Computed values

Crystal & Space group & Method & Result \\
\hline
CrMoF7 & No. 5 & r²SCAN+U+rVV10 & density 4.22 g/cm³; energy above competing phases 11 meV/atom \\
Cu2Zn3S4 & No. 5 & r²SCAN+rVV10 & density 4.69 g/cm³; energy above competing phases 22 meV/atom; cohesive energy 3.55 eV/atom \\
MnFeO2(OH) & Pbca & r²SCAN+U+rVV10 & density 4.59 g/cm³; energy above competing phases 43 meV/atom \\
ZrNb2Fe5 & No. 160 & r2SCAN & density 7.97 g/cm³; energy above competing phases 48 meV/atom; cohesive energy 5.28 eV/atom; states at Fermi level 0.83 per eV per atom \\